{"compound": "Al8SbAs7", "space_group": "F-43m", "system": "C on Al's site, an ordered alloy, on the 16e site with 3 As + 1 Sb neighbours at a mean 2.49 Å, with the pure elements as reservoirs", "method": "r2SCAN with HSE06 band edges", "remark": "not checked against measurements", "defect formation energy with E_F halfway between the VBM and CBM [eV]": 4.80, "stable charge state q at midgap E_F [e]": 1}
{"compound": "monoclinic ordered Ga0.125Al0.875N", "space_group": "Cm", "system": "Au_{i} defect, ordered structure, atoms exchanged with the bulk elements", "method": "HSE06", "remark": "a lower state may be missing; not checked against measurements", "defect formation energy with E_F halfway between the VBM and CBM [eV]": 8.19, "stable charge state q at midgap E_F [e]": 1, "defect formation energy of the +1 charge state for E_F at the valence band edge [eV]": 5.58}
{"compound": "InAl3P4", "space_group": "P-43m", "system": "interstitial Mo, an ordered alloy, with the pure elements as reservoirs", "method": "HSE06", "remark": "a lower state may be missing; a hybrid suits this metal reservoir poorly; not checked against measurements", "defect formation energy with E_F halfway between the VBM and CBM [eV]": 2.96, "stable charge state q at midgap E_F [e]": 1, "defect formation energy of the +3 charge state for E_F at the valence band edge [eV]": 1.08, "defect formation energy of the +2 charge state for E_F at the valence band edge [eV]": 1.13, "defect formation energy of the +1 charge state for E_F at the valence band edge [eV]": 1.76, "defect formation energy of the 0 charge state for E_F at the valence band edge [eV]": 3.03}
{"compound": "Zn2SnO4", "space_group": "P4122", "system": "W on Sn's site, with the pure elements as reservoirs", "method": "HSE06", "remark": "a hybrid suits this metal reservoir poorly; not checked against measurements", "defect formation energy with E_F halfway between the VBM and CBM [eV]": -2.43, "stable charge state q at midgap E_F [e]": 2, "defect formation energy of the +2 charge state for E_F at the valence band edge [eV]": -5.74, "defect formation energy of the +1 charge state for E_F at the valence band edge [eV]": -3.06}
{"compound": "alpha-As2Se3", "system": "Ni_{i} defect, each chemical potential set to the energy per atom of the pure element", "method": "r2SCAN+rVV10 with HSE06 band edges", "remark": "a lower state may be missing; not checked against measurements", "defect formation energy with E_F halfway between the VBM and CBM [eV]": 0.25, "stable charge state q at midgap E_F [e]": 0.00}
{"compound": "orthorhombic Sb2Se3", "space_group": "Pnma", "system": "Si on Se's site, on the 4c site with 3 Sb neighbours at a mean 2.87 Å, with the pure elements as reservoirs", "method": "rev-vdW-DF2 with HSE06 band edges", "remark": "not checked against measurements", "defect formation energy with E_F halfway between the VBM and CBM [eV]": 1.78, "stable charge state q at midgap E_F [e]": 2}
{"compound": "tetragonal ordered Ga0.5Al0.5Sb", "space_group": "P-4m2", "system": "Mo_{i} defect, ordered structure, atoms exchanged with the bulk elements", "method": "rev-vdW-DF2 with HSE06 band edges", "remark": "a lower state may be missing; not checked against measurements", "defect formation energy with E_F halfway between the VBM and CBM [eV]": 3.00, "stable charge state q at midgap E_F [e]": 0.00}
{"compound": "bixbyite La2O3", "system": "Ta_{i} defect, each chemical potential set to the energy per atom of the pure element", "method": "r2SCAN with HSE06 band edges", "remark": "a lower state may be missing; an unsure finite-size correction; not checked against measurements", "defect formation energy with E_F halfway between the VBM and CBM [eV]": -0.44, "stable charge state q at midgap E_F [e]": 5}
{"compound": "2H-MoSe2", "system": "Ce_{Mo} defect, each chemical potential set to the energy per atom of the pure element", "method": "rev-vdW-DF2 with HSE06 band edges", "remark": "not checked against measurements", "defect formation energy with E_F halfway between the VBM and CBM [eV]": 0.01, "stable charge state q at midgap E_F [e]": -2}
{"compound": "alpha-quartz GeO2", "space_group": "P3121", "system": "Rh_{Ge} defect, each chemical potential set to the energy per atom of the pure element", "method": "HSE06", "remark": "a hybrid suits this metal reservoir poorly; not checked against measurements", "defect formation energy with E_F halfway between the VBM and CBM [eV]": 5.77, "stable charge state q at midgap E_F [e]": 0.00, "defect formation energy of the +2 charge state for E_F at the valence band edge [eV]": 2.78, "defect formation energy of the +1 charge state for E_F at the valence band edge [eV]": 3.47, "defect formation energy of the 0 charge state for E_F at the valence band edge [eV]": 5.77, "defect formation energy of the -1 charge state for E_F at the valence band edge [eV]": 9.42}
{"compound": "Zn4SeS3", "space_group": "P-43m", "system": "In on Zn's site, an ordered alloy, with the pure elements as reservoirs", "method": "HSE06", "remark": "not checked against measurements", "defect formation energy with E_F halfway between the VBM and CBM [eV]": 0.78, "stable charge state q at midgap E_F [e]": 1, "defect formation energy of the +1 charge state for E_F at the valence band edge [eV]": -0.74}
{"compound": "ScAl7N8", "space_group": "Cm", "system": "interstitial K, an ordered alloy, with the pure elements as reservoirs", "method": "r2SCAN with HSE06 band edges", "remark": "a lower state may be missing; not converged with the cell's size; not checked against measurements", "defect formation energy with E_F halfway between the VBM and CBM [eV]": 7.33, "stable charge state q at midgap E_F [e]": 1}
{"compound": "orthorhombic Si2CN4", "space_group": "Aea2", "system": "B_{i} defect, each chemical potential set to the energy per atom of the pure element", "method": "rev-vdW-DF2 with HSE06 band edges", "remark": "a lower state may be missing; not checked against measurements", "defect formation energy with E_F halfway between the VBM and CBM [eV]": 2.03, "stable charge state q at midgap E_F [e]": 1}
{"compound": "cubic BAs", "space_group": "F-43m", "system": "Er on B's site, with the pure elements as reservoirs", "method": "r2SCAN with HSE06 band edges", "remark": "not converged with the cell's size; the guest's 4f shell is frozen; not checked against measurements", "defect formation energy with E_F halfway between the VBM and CBM [eV]": 3.78, "stable charge state q at midgap E_F [e]": 0.00}
{"compound": "ordered Hf0.5Zr0.5O2", "space_group": "P21", "system": "Au_{Hf} defect, ordered structure, atoms exchanged with the bulk elements", "method": "r2SCAN with HSE06 band edges", "remark": "not checked against measurements", "defect formation energy with E_F halfway between the VBM and CBM [eV]": 11.46, "stable charge state q at midgap E_F [e]": -1}
{"compound": "rock-salt PbSe", "space_group": "Fm-3m", "system": "Pt_{i} defect, each chemical potential set to the energy per atom of the pure element", "method": "r2SCAN+rVV10 with HSE06 band edges", "remark": "a lower state may be missing; not checked against measurements", "defect formation energy with E_F halfway between the VBM and CBM [eV]": 1.22, "stable charge state q at midgap E_F [e]": 0.00}
{"compound": "cubic ordered In0.25Al0.75As", "space_group": "P-43m", "system": "C_{i} defect, ordered structure, atoms exchanged with the bulk elements", "method": "rev-vdW-DF2 with HSE06 band edges", "remark": "a lower state may be missing; not checked against measurements", "defect formation energy with E_F halfway between the VBM and CBM [eV]": 4.04, "stable charge state q at midgap E_F [e]": 0.00}
{"compound": "luzonite Ga3AlAs4", "space_group": "P-43m", "system": "Zn on Ga's site, an ordered alloy, with the pure elements as reservoirs", "method": "HSE06", "remark": "not checked against measurements", "defect formation energy with E_F halfway between the VBM and CBM [eV]": 0.36, "stable charge state q at midgap E_F [e]": -1, "defect formation energy of the -1 charge state for E_F at the valence band edge [eV]": 1.20}
{"compound": "orthorhombic ordered Mg0.5Zn0.5O", "space_group": "Pmc21", "system": "Br_{O} defect, chemically ordered alloy, host site 2a with 2 Mg/2 Zn coordination, d_avg = 1.98 Å, Δμ = 0 relative to the pure elements", "method": "r2SCAN with HSE06 band edges", "remark": "not converged with the cell's size; not checked against measurements", "defect formation energy with E_F halfway between the VBM and CBM [eV]": 2.20, "stable charge state q at midgap E_F [e]": 1}
{"compound": "orthorhombic Ta3N5", "space_group": "Cmcm", "system": "Co_{Ta} defect, Wyckoff 4c, CN = 6 (N), d_avg = 2.08 Å, μ_i = μ_i(elemental phase)", "method": "rev-vdW-DF2 with HSE06 band edges", "remark": "not checked against measurements", "defect formation energy with E_F halfway between the VBM and CBM [eV]": 6.05, "stable charge state q at midgap E_F [e]": 2}
{"compound": "monoclinic Al7BN8", "space_group": "Cm", "system": "Ti_{i} defect, ordered structure, atoms exchanged with the bulk elements", "method": "rev-vdW-DF2 with HSE06 band edges", "remark": "a lower state may be missing; the guest may have taken a host atom's site; not checked against measurements", "defect formation energy with E_F halfway between the VBM and CBM [eV]": 1.66, "stable charge state q at midgap E_F [e]": 2}
{"compound": "zinc-blende ZnS", "space_group": "F-43m", "system": "Sb_{Zn} defect, each chemical potential set to the energy per atom of the pure element", "method": "rev-vdW-DF2 with HSE06 band edges", "remark": "not checked against measurements", "defect formation energy with E_F halfway between the VBM and CBM [eV]": 3.07, "stable charge state q at midgap E_F [e]": 1}
{"compound": "rhombohedral BaTiO3", "space_group": "R3m", "system": "interstitial Mo, with the pure elements as reservoirs", "method": "r2SCAN with HSE06 band edges", "remark": "a lower state may be missing; an unsure finite-size correction; the guest may have taken a host atom's site; not checked against measurements", "defect formation energy with E_F halfway between the VBM and CBM [eV]": 2.44, "stable charge state q at midgap E_F [e]": 6}
{"compound": "Aurivillius-phase SrBi2Ta2O9", "space_group": "Cmc21", "system": "K_{i} defect, each chemical potential set to the energy per atom of the pure element", "method": "HSE06", "remark": "a lower state may be missing; not checked against measurements", "defect formation energy with E_F halfway between the VBM and CBM [eV]": 0.63, "stable charge state q at midgap E_F [e]": 1, "defect formation energy of the +1 charge state for E_F at the valence band edge [eV]": -1.25}
{"compound": "monoclinic B4C", "space_group": "Cm", "system": "Au_{i} defect, each chemical potential set to the energy per atom of the pure element", "method": "r2SCAN with HSE06 band edges", "remark": "a lower state may be missing; not checked against measurements", "defect formation energy with E_F halfway between the VBM and CBM [eV]": 8.69, "stable charge state q at midgap E_F [e]": 1}
{"compound": "tetragonal HfSiO4", "space_group": "I41/amd", "system": "Ar_{i} defect, each chemical potential set to the energy per atom of the pure element", "method": "rev-vdW-DF2 with HSE06 band edges", "remark": "a lower state may be missing; not checked against measurements", "defect formation energy with E_F halfway between the VBM and CBM [eV]": 7.42, "stable charge state q at midgap E_F [e]": 0.00}
{"compound": "stibnite Sb2S3", "space_group": "Pnma", "system": "interstitial Au, with the pure elements as reservoirs", "method": "r2SCAN+rVV10 with HSE06 band edges", "remark": "a lower state may be missing; not checked against measurements", "defect formation energy with E_F halfway between the VBM and CBM [eV]": 0.84, "stable charge state q at midgap E_F [e]": 1}
{"compound": "Mg3CdTe4", "space_group": "P-43m", "system": "interstitial Ru, an ordered alloy, with the pure elements as reservoirs", "method": "rev-vdW-DF2 with HSE06 band edges", "remark": "a lower state may be missing; not checked against measurements", "defect formation energy with E_F halfway between the VBM and CBM [eV]": 3.60, "stable charge state q at midgap E_F [e]": 1}
{"compound": "tellurobismuthite (Bi2Te3)", "system": "Li_{Bi} defect, each chemical potential set to the energy per atom of the pure element", "method": "r2SCAN+rVV10 with HSE06 band edges", "remark": "not checked against measurements", "defect formation energy with E_F halfway between the VBM and CBM [eV]": -0.75, "stable charge state q at midgap E_F [e]": -2}
{"compound": "rhombohedral Bi2Se3", "space_group": "R-3m", "system": "Pd on Bi's site, with the pure elements as reservoirs", "method": "rev-vdW-DF2 with HSE06 band edges", "remark": "not checked against measurements", "defect formation energy with E_F halfway between the VBM and CBM [eV]": 1.28, "stable charge state q at midgap E_F [e]": 1}
{"compound": "InSb", "system": "Li_{i} defect, each chemical potential set to the energy per atom of the pure element", "method": "HSE06", "remark": "an unsure finite-size correction; a lower state may be missing; not checked against measurements", "defect formation energy with E_F halfway between the VBM and CBM [eV]": -0.85, "stable charge state q at midgap E_F [e]": 1, "defect formation energy of the +1 charge state for E_F at the valence band edge [eV]": -1.03}
{"compound": "cubic ordered Ga0.875Al0.125As", "space_group": "F-43m", "system": "Ni_{Al} defect, ordered structure, atoms exchanged with the bulk elements", "method": "rev-vdW-DF2 with HSE06 band edges", "remark": "not checked against measurements", "defect formation energy with E_F halfway between the VBM and CBM [eV]": 1.76, "stable charge state q at midgap E_F [e]": -1}